{"compound": "amorphous Sn0.56Zn0.44Ox", "method": "r²SCAN with HSE06's shift", "remark": "a learned potential made the glass", "index of refraction (n) for 633 nm light": 2.084}
{"compound": "amorphous Si75N25 at 2.448 g/cm³", "method": "r²SCAN with HSE06's shift", "remark": "a learned potential made the glass; this method failed a lab check: refractive index", "index of refraction (n) for 633 nm light": 3.581}
{"compound": "amorphous Ga0.38Sn0.33In0.29Ox", "method": "r²SCAN with HSE06's shift", "remark": "a learned potential made the glass", "index of refraction (n) for 633 nm light": 2.035}
{"compound": "amorphous silicon-boron-nitrogen-hydrogen (10 at.% Si, 52 at.% B, 21 at.% N and 17 at.% H, density 1.729 g/cm³)", "method": "r²SCAN with HSE06's shift", "remark": "a learned potential made the glass; this method failed a lab check: refractive index", "index of refraction (n) for 633 nm light": 2.426}
{"compound": "amorphous In62Zn30Ge8 oxide", "method": "r²SCAN with HSE06's shift", "remark": "a learned potential made the glass", "index of refraction (n) for 633 nm light": 2.104}
{"compound": "amorphous Ga0.39Zn0.39In0.22Ox", "method": "r²SCAN with HSE06's shift", "remark": "a learned potential made the glass", "index of refraction (n) for 633 nm light": 1.988}
{"compound": "amorphous Sn0.44Si0.29Zn0.27O1.73", "method": "r²SCAN with HSE06's shift", "remark": "a learned potential made the glass", "index of refraction (n) for 633 nm light": 1.864}
{"compound": "amorphous Zn0.35Sn0.27In0.26Si0.12O1.52", "method": "r²SCAN with HSE06's shift", "remark": "a learned potential made the glass", "index of refraction (n) for 633 nm light": 2.010}
{"compound": "amorphous Si-N (48 at.% N, balance Si, density 2.501 g/cm³)", "method": "r²SCAN with HSE06's shift", "remark": "a learned potential made the glass; this method failed a lab check: refractive index", "index of refraction (n) for 633 nm light": 2.446}
{"compound": "amorphous SiN (atomic ratio Si:N = 90:10, density 2.456 g/cm³)", "method": "r²SCAN with HSE06's shift", "remark": "a learned potential made the glass; this method failed a lab check: refractive index", "index of refraction (n) for 633 nm light": 4.175}
{"compound": "amorphous In60Sn21Zn19 oxide", "method": "r²SCAN with HSE06's shift", "remark": "a learned potential made the glass", "index of refraction (n) for 633 nm light": 2.128}
{"compound": "amorphous In0.5Zn0.3Ga0.2Ox", "method": "r²SCAN with HSE06's shift", "remark": "a learned potential made the glass", "index of refraction (n) for 633 nm light": 2.089}
{"compound": "amorphous Sn61In32Ge7 oxide", "method": "r²SCAN with HSE06's shift", "remark": "a learned potential made the glass", "index of refraction (n) for 633 nm light": 2.096}
{"compound": "amorphous Sn0.57Hf0.24Zn0.11Ga0.08O1.85", "method": "r²SCAN with HSE06's shift", "remark": "a learned potential made the glass", "index of refraction (n) for 633 nm light": 2.037}
{"compound": "amorphous Zn49In39Al12 oxide", "method": "r²SCAN with HSE06's shift", "remark": "a learned potential made the glass", "index of refraction (n) for 633 nm light": 2.035}
{"compound": "amorphous silicon-carbon-nitrogen-hydrogen (16 at.% Si, 19 at.% C, 19 at.% N and 46 at.% H, density 2.054 g/cm³)", "method": "r²SCAN with HSE06's shift", "remark": "a learned potential made the glass; this method failed a lab check: refractive index", "index of refraction (n) for 633 nm light": 1.921}